DFT results

[Pd(C₂O₄)(OH)(H₂O)]⁻(aq), square planar, singlet, ligand bound by 2 carboxyl O; ligand, in any protonation state: oxalate / ωB97M-V/SMD//B3LYP-D4 with no outer waters / intrinsic atomic orbital charge on Pd: 0.97 e / intrinsic atomic orbital charge on the oxalate ligand: -1.50 e / intrinsic atomic orbital charge on the water ligand: 0.16 e / intrinsic atomic orbital charge on the hydroxide ligand: -0.64 e / intrinsic atomic orbital charge on the most positive H: 0.445 e